SnGaBa2As in P21/m, no. 11 was studied in MS0 (remark: doubtful: it includes the strain energy of another functional's geometry), where its formation energy equals -0.84 eV per atom.